Computed values

r2SCAN predicts that the neutral Pb vacancy in CaPbSr2Te4 (P2/m, No. 10) (32-site supercell, all Δμ = 0 relative to the elemental phases) has a formation energy of 3.37 eV. r2SCAN predicts that a neutral H interstitial in SrY3Zn4 (P4/mmm) (32-atom cell, from the pure elements) has a formation energy of -0.35 eV. MACE-MPA-0+D3(BJ) (machine-learned potential) predicts that neutral As on the In site (site 4 of 6) in AsIn6P3Sb2 (Pm, No. 6) (24-site supercell, all Δμ = 0 relative to the elemental phases) has a formation energy of 1.29 eV. PET-OMat-S (machine-learned potential) predicts that the neutral Pd vacancy in PdPt6V (P4/mmm, No. 123) (32-site supercell, all Δμ = 0 relative to the elemental phases) has a formation energy of 0.90 eV. SevenNet-0 (machine-learned potential) predicts that a neutral Co vacancy in Nb8RhCo2Sb4 (I-42m) (30-atom cell, from the pure elements) has a formation energy of 1.52 eV. vdW-DF-cx gives neutral Si on the Mg site in AgBaMg2Si (I4mm, No. 107) (25-site supercell, all Δμ = 0 relative to the elemental phases) (remark: doubtful: it includes the strain energy of another functional's geometry) a formation energy of 0.21 eV. r2SCAN+rVV10 predicts that the neutral Ti vacancy in N2TiZn (I-42d, No. 122) (40-site supercell, all Δμ = 0 relative to the elemental phases) has a formation energy of 11.67 eV. MS1 gives a neutral S vacancy (site 2 of 4) in HfSnS4 (P-3m1) (36-atom cell, from the pure elements) (remark: doubtful: it includes the strain energy of another functional's geometry) a formation energy of 3.80 eV. PBEsol predicts that the neutral Zr vacancy in ScSiZr (P4/nmm, No. 129) (24-site supercell, all Δμ = 0 relative to the elemental phases) has a formation energy of 1.74 eV. LDA predicts that a neutral Zn vacancy in ZnIn2GeO6 (C2/m) (40-atom cell, from the pure elements) (remark: doubtful: it includes the strain energy of another functional's geometry) has a formation energy of 5.25 eV. r2SCAN gives neutral N at an interstitial site in GaPtSr (P-6m2, No. 187) (24-site supercell, all Δμ = 0 relative to the elemental phases) (remark: doubtful) a formation energy of -0.52 eV. SG4 gives the neutral Te vacancy (site 1 of 2) in ordered Cd0.5Zn0.5Se0.5Te0.5 (I212121, No. 24) (32-site supercell, all Δμ = 0 relative to the elemental phases) a formation energy of 2.66 eV. r2SCAN gives the neutral O vacancy (site 2 of 4) in ordered PbHf0.5Ti0.5O3 (Cm, No. 8) (30-site supercell, all Δμ = 0 relative to the elemental phases) a formation energy of 5.48 eV. PBEsol gives the neutral Co vacancy in Al3CoTa2 (P63/mmc, No. 194) (36-site supercell, all Δμ = 0 relative to the elemental phases) a formation energy of 2.29 eV. HSE06 gives a neutral native Na interstitial in ordered Cs0.5Rb0.5NaSe (P4mm, No. 99) (24-site supercell, all Δμ = 0 relative to the elemental phases) (remark: doubtful: it includes the strain energy of another functional's geometry) a formation energy of 2.22 eV. PET-OMat-S (machine-learned potential) predicts that a neutral Cu vacancy (site 2 of 3) in AuCu6Sn5 (P-6m2) (36-atom cell, from the pure elements) has a formation energy of 0.47 eV.